Computed values

Compound & Symmetry & Theory & Result \\
\hline
NbPtS₂Se₂ & P3̄m1 & r2SCAN+SOC & density of states within about 0.2 eV of the Fermi energy 0.442 states/eV per atom \\
B₄P₂AsSb & P4̄m2 & r2SCAN meta-GGA & computed E_g 0.8 eV \\